With r2SCAN, we obtain for V₆MoMn [P4/mmm, #123] a bulk modulus of 147 GPa.